Calculated properties

Compound; Symmetry; Case; Theory; Remark; Result
Pt2RuSc3; P4/mmm, no. 123; -; PET-OMAD-S (machine-learned potential); -; lowest zone-centre optic mode frequency (negative when imaginary) 74.67 cm⁻¹
Ba3Ga2; P4/mbm; neutral Ga vacancy, 40-atom cell; r2SCAN meta-GGA; -; "average outward breathing displacement of the defect's nearest neighbours 0.254 Å; maximum host-atom displacement 0.323 Å"
IrNiKCl6; P312, no. 149; -; r2SCAN meta-GGA; -; "length of lattice vector a 6.162 Å; length of lattice vector c 7.048 Å"
AgS2; Fmmm, no. 69; atomically thin sheet, 2-layer; rVV10; -; workfunction 5.51 eV
AlNi2Hf2Sb; Fdd2, no. 43; Nb_Hf center, 1 out of 8; vdW-DF3-opt2; -; ΔE_sub 1.16 eV
W4NbTa3; Pmmm, no. 47; -; DFT (PBEsol); -; "average DOS within approximately ±0.4 eV of the Fermi level 0.733 states/eV per atom; G_VRH 79.08 GPa; polycrystalline Young's modulus (Hill) 215.4 GPa; isotropic Poisson ratio (VRH) 0.362"
Sr3V2O8; R-3m; As substituting for O (2-fold site), 1 in 16; r2SCAN meta-GGA; -; "M_tot per cell 1 μB; largest single-site spin moment (m_max) 0.362 μB"
AgCu6; I4/mmm; Li substituting for Ag, 1 in 5; HSE06 hybrid DFT; -; average DOS within approximately ±0.4 eV of the Fermi level 0.229 states/eV per atom
PtTa8; I4/mmm, no. 139; -; HSE06 hybrid DFT; -; average DOS within approximately ±0.2 eV of the Fermi level 0.552 states/eV per atom
Cu10Sn3; P63/m; As substituting for Sn, 1 in 6; r2SCAN meta-GGA; -; ΔE_sub 0.44 eV
Ga4Rh5Fe (110) surface; P4/mmm, no. 123; slab thickness = 4.2 Å; DFT (PBEsol); -; workfunction 4.88 eV
Mg2SiO4 (001) surface; Fddd, no. 70; slab thickness = 5.4 Å; MACE-MPA-0 (machine-learned potential); -; specific surface energy 1.05 J/m²
SrLa2SnO6; P21/c; (001) surface, 9.0 Å film; N12-SX; -; conduction band minimum below the vacuum level 2.28 eV
SrRbCl2Br (101) surface; P4/mbm, no. 127; slab thickness = 9.4 Å; DFT-LDA; doubtful: it includes the strain energy of another functional's geometry; specific surface energy 0.35 J/m²
SnIr2La5; Fmmm, no. 69; Al_Sn center, 1 out of 4; DFT (PBEsol); -; ΔE_sub 1.43 eV
Tl2MgSiTe4 (100) surface; I-42m, no. 121; slab thickness = 8.3 Å; DFT (PBEsol); -; calculated energy band gap 0.93 eV